First-principles data

tetragonal P42/nmc ZrO2 with Ho substituting 6.25% of the cation sites and charge-compensating vacancies on 1.56% of the O sites, cell and ions relaxed to zero stress, single Zr30Ho2O63 SQS cell
functional: r2SCAN+rVV10
mean atomic charge of Ho from Bader analysis: 2.22 e
mean atomic charge of Zr from Bader analysis: 2.69 e
mean atomic charge of O from Bader analysis: -1.35 e